At the r2SCAN+rVV10 with PBEsol's Born charges and ε∞ level, (In, H) co-doped rutile TiO2 (2 Ti-site In and 2 interstitial H in 8 f.u.) (lowest arrangement found, stress-free, space group Ima2, the ideal rutile cell's axes a ≤ b, single domain at 0 K and fixed strain) (remark: this method missed its lab check; undoped rutile TiO2 comes out much too soft) shows a permittivity between fields of ±1 MV/cm (along c) of 41.9, a polarization induced by 1 MV/cm (along c) of 3.62 μC/cm² and an energy density stored at 1 MV/cm (along c) of 1.80 J/cm³.
According to GGA-PBEsol, rutile TiO2 with 1 Ca for Ti and 2 Ta for Ti in 16 formula units (lowest arrangement found, stress-free, space group P1, the ideal rutile cell's axes a ≤ b, single domain at 0 K and fixed strain) (remark: the same calculation in r2SCAN+rVV10 missed its lab check; the rutile cell can't hold a distortion that may lower it; functionals disagree on how polar it is; the field probably drives it into or near another form; the cell is polar, so this may be a frozen ferroelectric's response; undoped rutile TiO2 comes out much too soft) has a permittivity between fields of ±1 MV/cm (along c) of 379, a polarization induced by 1 MV/cm (along c, in the stiffer sense) of 21.05 μC/cm², an energy density stored at 1 MV/cm (along c, in the stiffer sense) of 9.38 J/cm³, a polarization induced by 1 MV/cm (along c, in the softer sense) of 45.87 μC/cm² and an energy density stored at 1 MV/cm (along c, in the softer sense) of 24.10 J/cm³.
According to r2SCAN+rVV10 with PBEsol's Born charges and ε∞, rutile TiO2 codoped with 1 Nd_Ti and 1 Ta_Ti per 8 f.u. (lowest in energy of the configurations sampled, zero-stress P1 structure, undistorted rutile axes a ≤ b, monodomain at 0 K with strain held fixed) (remark: this method missed its lab check; functionals give different forms of the rutile cell; the cell is polar, so this may be a frozen ferroelectric's response; undoped rutile TiO2 comes out much too soft) has a permittivity between fields of ±1 MV/cm (along c) of 89.1, a polarization induced by 1 MV/cm (along c, in the stiffer sense) of 6.81 μC/cm², an energy density stored at 1 MV/cm (along c, in the stiffer sense) of 3.31 J/cm³, a polarization induced by 1 MV/cm (along c, in the softer sense) of 8.79 μC/cm² and an energy density stored at 1 MV/cm (along c, in the softer sense) of 4.68 J/cm³.
According to GGA-PBEsol, the perovskite phase of CaZrO3 (monodomain P21/m phase under +2% (001) epitaxial strain, pseudocubic axes chosen so that a ≤ b, 0 K, lattice vectors fixed) (remark: not checked against measurements) has a permittivity between fields of ±1 MV/cm (normal to the film) of 28.7, a polarization induced by 1 MV/cm (normal to the film) of 2.45 μC/cm² and an energy density stored at 1 MV/cm (normal to the film) of 1.22 J/cm³.